PBEsol+U+V run on KGe2V3O9 (P63/mmc), element: V finished: average Hubbard interaction ⟨U⟩ by the linear-response (LR) method = 6.01 eV, metal–ligand Hubbard ⟨V⟩ (LR) = 1.10 eV, d character of the VBM (PBEsol+U+V) = 46 %
PBEsol+U+V run on V3MoO6 (R3), element: Mo finished: average Hubbard interaction ⟨U⟩ by the linear-response (LR) method = 4.59 eV, metal–ligand Hubbard ⟨V⟩ (LR) = 0.99 eV, d character of the VBM (PBEsol+U+V) = 61 %